Formula; Case; Theory; Remark; Calculated bandgap [eV]
avogadrite (potassium tetrafluoroborate); (100) facet, film 13.0 angstroms in thickness; DFT (r2SCAN); doubtful; 8.18